DFT-PBEsol gives Hf2Ti4NiSb (Pm) (+0.8% biaxial strain in the (100) plane) a volume of 17.3 Å³ per atom.